Calculated properties

[r²SCAN] CuIn5Sr (P4/mmm): E_f = -0.24 eV per atom
[r²SCAN] AlGeO10Ru2Sr2 (P2/c): E_f = -2.19 eV per atom
[r2SCAN+rVV10] CuHfO5Sn (P3m1): E_f = -2.09 eV per atom
[r2SCAN+rVV10] As4Te4 (C2/c), nonmagnetic calculation: E_f = 0.07 eV per atom